DFT results

Within PET-OMat-S (machine-learned potential), monoclinic NiTi2S2Se2 (space group Cm) is found to have a cell volume per atom of 17.3 Å³/atom. Within r²SCAN, GaNbO4 (space group P21/c) is found to have a hole effective mass mh* harmonically averaged over directions of 1.574 m_0. Na4SnO3 (space group Cc) (-2.4% biaxial strain in the (100) plane, other dimensions held) was studied in r²SCAN, where its hole effective mass mh* harmonically averaged over directions equals 1.975 m_0, its strain energy per atom equals 5.785 meV/atom and its mean in-plane stress (negative in compression) equals -2.465 GPa. monoclinic cadmium metastannate (space group C2/m) (+2% isotropic strain within the (010) plane) was studied in PBEsol, where its cell volume per atom equals 14.4 Å³/atom. Within PBE, tetragonal TiNb2N3 (space group I4/mmm) (uniaxial [110] strain of +1%) is found to have a N(E) within ~0.2 eV of EF of 0.481 states/eV per atom, a strain energy per atom of 1.901 meV/atom and a longitudinal stress in uniaxial tension (+) or compression (−) of 5.924 GPa. monoclinic HfTiSi2O8 (space group Pm) (-3% isotropic strain within the (001) plane) was studied in PBE, where its cell volume per atom equals 9.5 Å³/atom. Within PBE, trigonal La3Ti2AlO9 (space group P-3m1) is found to have a lattice parameter a of 5.528 Å, a lattice parameter c of 6.781 Å, a mass per unit volume of 6.324 g/cm³, an avg. NN distance rNN of 2.085 Å, a shortest Al–neighbor distance in the first coordination shell of 1.899 Å and a longest Al bond length in the first coordination shell of 1.899 Å. ZnCdSn2O6 (space group R3) was studied in PBE, where its hole effective mass mh* harmonically averaged over directions equals 2.627 m_0. Within HSE06@PBE, Hf2GeSiO8 (space group I-4) (+3% biaxial strain in the (110) plane, other dimensions held) is found to have a calculated bandgap energy of 5.93 eV. Within PBEsol, Mg2TeS (space group P-4m2) (remark: doubtful) is found to have a cell volume per atom of 27.5 Å³/atom. Within LDA, a 2D slab of HfVS4 (uniaxially strained in-plane by +1.6%, normal to a shortest lattice vector) is found to have a net magnetic moment μ of 0.16 Bohr magnetons per atom. Within PBEsol, tetragonal RuIr (space group P4/mmm) ([001], [110] shear strain component = +1.5%) is found to have a N(E) within ~0.2 eV of EF of 0.885 states/eV per atom, a mean carrier speed at the Fermi energy of 6.937 10⁵ m/s, a strain energy per atom of 2.950 meV/atom and a shear stress of 4.561 GPa.